Computed values

Formula & Space group & Functional & Formation energy per atom [eV atom⁻¹] \\
\hline
LiZn(CO$_{3}$)(OH) & Pmn2$_{1}$ & r²SCAN & -1.66 \\
Sr$_{6}$Ni$_{4}$Ga$_{2}$O$_{17}$ & C2 & r2SCAN+U & -2.10 \\